Ca₃SnPb₂Se₆ (C2/m); PET-MAD-S 1.6 (machine-learned potential); bulk modulus B 51 GPa
Eu₂Cu₂In (Immm); PET-OMat-S (machine-learned potential); bulk modulus B 45 GPa
Ag₃IrAu₂ (P4/mmm); PET-OMAD-S (machine-learned potential); bulk modulus B 159 GPa
RaBe2AsP (Cmcm); PET-MAD-S 1.6 (machine-learned potential); bulk modulus B 55 GPa
Ag₅In (P6̄2m); hybrid DFT (HSE06); bulk modulus B 85 GPa
ZnAl₂HfO₆ (R3); MACE-MPA-0 (machine-learned potential); bulk modulus B 171 GPa
NbMo₇C₄ (P3m1); DFT (PBEsol); bulk modulus B 283 GPa
CaCdAsCl (R-3m); PET-OMAD-S+D3(BJ) (machine-learned potential); bulk modulus B 48 GPa
Y3Al (Pm-3m); DFT (PBEsol); bulk modulus B 53 GPa
SrCaCd₄Se₆ (C2); DFT (PBEsol); bulk modulus B 60 GPa
YAuSe₂ (C2/m); PET-OMAD-S (machine-learned potential); bulk modulus B 48 GPa
K2AuCl4 (P4/mmm); MACE-MPA-0 (machine-learned potential); bulk modulus B 14 GPa
Ba₂PI (P3̄m1); PET-OMat-S (machine-learned potential); bulk modulus B 23 GPa
Sc₂CoRu₂Ir (C2/m); DFT (PBEsol); bulk modulus B 206 GPa
Li₂BeSiTe₄ (I4̄); DFT (PBEsol); bulk modulus B 33 GPa
HfRuFeAl (F-43m); PET-OMat-S (machine-learned potential); bulk modulus B 171 GPa
CaYCuZn (F4̄3m); DFT (PBEsol); bulk modulus B 57 GPa
Sc₃Sb₂Se (P3̄m1); DFT (PBEsol); bulk modulus B 77 GPa
CaLaLuZn (I4/mmm); DFT (PBEsol); bulk modulus B 34 GPa
YAu₂Ga₃ (P6/mmm); PET-MAD-S 1.6 (machine-learned potential); bulk modulus B 98 GPa
Ga₄PN₂Sb (P4̄m2); MACE-MPA-0 (machine-learned potential); bulk modulus B 68 GPa
Hf3Zn2In (P4/mmm); hybrid DFT (HSE06); bulk modulus B 108 GPa
Li₃GaI₄ (I4/mmm); DFT (PBEsol); bulk modulus B 21 GPa
Sc₂ZrAuCu₂Al₃ (Amm2); PET-OMat-S (machine-learned potential); bulk modulus B 103 GPa
YTaN2 (P63/mmc); DFT (PBEsol); bulk modulus B 264 GPa
Ag₂CdGeSe₂Te₂ (C2); DFT (PBEsol); bulk modulus B 47 GPa
CsBaP (P4/nmm); DFT (PBEsol); bulk modulus B 20 GPa
SrCu₂O₄ (I4₁/a); DFT (PBEsol); bulk modulus B 119 GPa
Sc4PSb3 (Cmmm); DFT (PBEsol); bulk modulus B 79 GPa
Ni₂Pt₂Al (C2/m); MACE-MPA-0 (machine-learned potential); bulk modulus B 194 GPa
MnPt₅Fe₂ (I4/mmm); PET-OMat-S (machine-learned potential) (remark: not the ground state); bulk modulus B 205 GPa
Mg2ZrO4 (C2/m); DFT (PBEsol); bulk modulus B 137 GPa